DFT results

[r2SCAN meta-GGA] Eu3Ga8 (space group Immm, no. 71): average interband ε₂ between 800 and 2500 nm = 30
[r2SCAN meta-GGA] Ti4Mn3Al (space group P4/mmm, no. 123): average interband ε₂ between 800 and 2500 nm = 32
[r2SCAN meta-GGA] Sr2AgZnN (space group P2_1/m, no. 11): average interband ε₂ between 800 and 2500 nm = 15
[r2SCAN meta-GGA] Sc3Rh2PdGa3 (space group P-62m, no. 189): average interband ε₂ between 800 and 2500 nm = 41
[r2SCAN meta-GGA] HfPtAl (space group P-62c, no. 190): average interband ε₂ between 800 and 2500 nm = 25
[r2SCAN+rVV10] Ta2RhTe6 (space group C2/m, no. 12): average interband ε₂ between 800 and 2500 nm = 24
[r2SCAN meta-GGA] Ir8In (space group I4/mmm, no. 139): average interband ε₂ between 800 and 2500 nm = 94
[r2SCAN meta-GGA] Nb12Ge3As (space group Pmmm): average interband ε₂ between 800 and 2500 nm = 48
[r2SCAN+rVV10] Mg2ZnBi2 (space group Ibam): average interband ε₂ between 800 and 2500 nm = 12
[r2SCAN meta-GGA] MgGa8 (space group I4/mmm, no. 139): average interband ε₂ between 800 and 2500 nm = 124
[r2SCAN meta-GGA] Pt2NiGe (space group Fmmm, no. 69): average interband ε₂ between 800 and 2500 nm = 43
[r2SCAN meta-GGA] Mg2Pt3Zn2 (space group C2/m, no. 12): average interband ε₂ between 800 and 2500 nm = 42